Formula; Space group; System; Functional; Remark; Result
Al1 Ga5 N4 P2; P3, No. 143; germanium substitutional on nitrogen (next to 1 Al and 3 Ga), on 1 of 12 sublattice sites; r²SCAN; doubtful: the k-points may have missed a band edge, or a crossing of bands; "theoretical largest eigenvalue gap in the neighborhood of the Fermi level 0.218 eV; theoretical energy separation between the highest filled and lowest empty states 0.218 eV"
Fe1 Ir2 Pt1; -; (100)-oriented film, thickness ~8 Å, Mn replacing the outermost Fe atoms; r²SCAN; -; "density of states N(E) averaged over approximately E_F ± 0.2 eV 0.819 states/eV per atom; DOS spin polarization near E_F -5.27 %; highest spin moment of any atom 3.980 μB"
C1 N2 Nb1 Zr2; P-3m1, No. 164; (11-20)-oriented surface, slab thickness = 9.6 Å; SOGGA; doubtful: it includes the strain energy of another functional's geometry; specific surface energy 2.88 J/m2
Co1 Nb2 Si2; C2/m, No. 12; (010)-oriented surface, slab thickness = 3.7 Å; r²SCAN+rVV10; -; density of states N(E) averaged over approximately E_F ± 0.2 eV 0.809 states/eV per atom
Se6 Ti1 V2; -; iron substitutional on vanadium in a sheet, on 1 of 6 sublattice sites; TM; doubtful; "density of states N(E) averaged over approximately E_F ± 0.4 eV 0.397 states/eV per atom; DOS spin polarization near E_F 13.51 %; net spin magnetic moment per cell 2.868 μB; highest spin moment of any atom 0.832 μB"
alpha′-Ag3In; Pm-3m, No. 221; palladium substitutional on silver, on 1 of 24 sublattice sites; SOGGA; doubtful; density of states N(E) averaged over approximately E_F ± 0.4 eV 0.316 states/eV per atom
ZrNiSi2; Cmcm; (001) surface, 7.6 Å film; r²SCAN; -; "⟨d_NN⟩ 2.387 Å; slab thickness between the outermost nuclei 6.012 Å; shortest interatomic contact 2.185 Å"
Fe1 N2; Pnnm, No. 58; -; PBEsol+DMFT; -; "max. long-lived d moment (PM state) 0.811 μB; largest instantaneous d-shell magnetic moment 1.770 μB"